With HSE06, we obtain for Sr2MgCl6 [#147] a calculated band gap E_g of 6.51 eV.

Calculations on Sc2HfO5 [C2/c] with HSE06 yield a calculated band gap E_g of 5.84 eV.

With HSE06 with spin-orbit coupling, we obtain for ordered Bi2Te0.5Se2.5 [#164] a calculated band gap E_g of 0.26 eV.

Calculations on Li2Mo3Te4 [#2] with HSE06 yield a calculated band gap E_g of 1.39 eV.